[optB88-vdW] SrPdCuZn (space group R3m): formation energy = -0.4 eV per atom